DFT results

a single Rh adatom on one layer of pseudomorphic Ru on Rh(111) by transition-state theory on r2SCAN+rVV10 with PBEsol's prefactor (remark: not checked against measurements; the program warned about an electronic state; the slab's magnetism may be an artefact; the added element's arrangement is assumed) → adatom hop rate per path along the easy diffusion direction at 25 °C 1.3e+06 s⁻¹, adatom hop rate per path along the easy diffusion direction at 100 °C 2.4e+07 s⁻¹, adatom hop rate per path along the easy diffusion direction at 250 °C 6.9e+08 s⁻¹, adatom hop rate per path along the easy diffusion direction at 400 °C 4.5e+09 s⁻¹
Cu(hfac)2 adsorbed on Al-terminated θ-CuAl2(001) precovered with 3.8 CH3 per nm², 1.83 nm² cell, hfac: hexafluoroacetylacetonate by rev-vdW-DF2 (remark: this method missed its lab check on clean surfaces; the surface itself rearranges; it may split as it lands; the search may have missed a lower arrangement of the layer) → adsorbate binding energy (negative = attractive) -5.69 eV
amorphous InGaZnO4 (a-InGaZnO4), O atom (bonded to 2 In and 2 Zn; 3.41 Å from the defect) at interstitial H (charge -1; as a hydroxyl; nearest metals Zn at 2.3 Å, Ga at 2.4 Å, Zn at 2.6 Å, Ga at 2.7 Å and Zn at 2.7 Å) by HSE06 on r2SCAN geometries (remark: such values missed their lab check; a learned potential made the glass; the structure isn't a minimum in HSE06; it may ionize in a larger cell; metals trap two of the electrons, and in HSE06 such forms are almost never as stable as charge +1; includes a lasting rearrangement of the glass) → nuclear quadrupole coupling constant C_Q of ¹⁷O 1.79 MHz
α-cristobalite SiO2(101) with a single-silanol density of 4.9 nm⁻², reaction O-SiH3* + NH2 → O-SiH2* + NH3 (hydrogen abstraction by a radical; following O-H* + SiH3(NiPr2) → O-SiH3* + HNiPr2; the grafted Si is bonded to one O of the surface), simulation cell of area 1.63 nm² by HSE06-D3(BJ)//r2SCAN+rVV10 with a CCSD(T) cluster correction (remark: not checked against measurements; no other adsorption site was searched) → binding energy of the reactant to the surface (negative if bound) -0.46 eV
Pca2₁ ZrO2 with 6.25% Lu on cation sites, compensated by vacancies on 1.56% of O sites, (111) film, -2% biaxial strain, one Zr30Lu2O63 SQS by LDA (remark: not checked against measurements) → a lattice parameter 5.168 Å, lattice parameter b 4.991 Å, cell length c 5.033 Å
gas-phase insertion reaction of SiCl2 with MoO2I2 giving MoO2(SiCl2I)I by PW6B95-D3(BJ)//ωB97X-D3(BJ) (remark: the same calculation in ωB97M-V missed its lab check on transition metals' reaction enthalpies; a species has a lower, rearranged form) → enthalpy change of the reaction at 298 K -102.0 kJ mol⁻¹
bare (-111) surface of the monoclinic polymorph of ZrO2, ordered monolayer of the phosphonic acid C8H19O3P (R-PO(OH)2 → RPO3H* + H*, R = octyl, H* on a surface anion), Γ = 4.51 molecules nm⁻², 2/cell by rev-vdW-DF2 (remark: a proton has passed between the heads, so the equation gives their average form) → number of tail bonds in the gauche conformation 0 per cell, average number of molecule–surface bonds 1.5 per molecule, mean molecule–substrate oxygen–zirconium bond distance 2.18 Å
bare TiN(100), MoCl5 adsorbed on a full inhibitor layer of ethanol (bound by EtOH → C2H5O* + ½ H2; 6.7 per nm²), 1.78 nm² cell, gas at 10 Pa by transition-state theory on rev-vdW-DF2//r2SCAN+rVV10 (remark: not checked against measurements; each molecule is taken to wait as the bound ion; the adsorbed precursor is ionized, so this holds only at about one per cell; with estimated vibrations) → log10 of the equilibrium fractional coverage by the intact molecule at 400 °C, ignoring reactions -4.6
the gas-phase abstraction RhCl(CO)2 + SiCl3 → Rh(CO)2 + SiCl4 by ωB97X-D3(BJ) → internuclear separation of the reacting Rh–Cl bond in the first reactant 2.24 Å, Mayer bond order of the first reactant's reacting rhodium–chlorine bond 0.84, q_Hirshfeld(Rh) in the first reactant 0.27 e
gaseous ReO2(OH)⁻, doublet, anion of: hydroxodioxorhenium by ωB97X-D3(BJ) → shortest centre–ligand Re–O bond distance 1.720 Å, longest center-to-ligand Re–O distance 1.945 Å, smallest O–Re–O bond angle 118 degrees, maximum bond angle θ(O-Re-O) 125 degrees
initially bare Si(100), with buckled dimers (p(2×2)), then modified (added HF: 3.4 per nm²), recoil ejection of F from the surface, kick along the outward normal to the F atom, which has 1 F-Si bond to the surface and is outermost, 1.18 nm² cell at 0 K, one trajectory after a recoil of 6.819 eV by r2SCAN molecular dynamics → spin moment inside the atomic spheres of the fluorine at 6.76 fs 0.00 Bohr magnetons, spin moment inside the atomic spheres of the fluorine at 14.87 fs 0.00 Bohr magnetons, spin moment inside the atomic spheres of the fluorine at 23.87 fs 0.00 Bohr magnetons, spin moment inside the atomic spheres of the fluorine at 35.87 fs 0.46 Bohr magnetons, spin moment inside the atomic spheres of the fluorine at 50.87 fs 0.54 Bohr magnetons, spin moment inside the atomic spheres of the fluorine at 67.37 fs 0.56 Bohr magnetons
BBr3 adsorbate on a hydroxylated α-Al2O3(0001) surface with a bridging OH coverage of 15.3 per nm², associative (non-dissociative) adsorption at 0.73 nm⁻² by r2SCAN+rVV10 (remark: a bond of the surface opens) → shortest bond from adsorbate B to surface O 1.45 Å, shortest H-bond distance r(H···Br), surface O-H donor 2.22 Å, largest change in B-Br bond length on adsorption 0.170 Å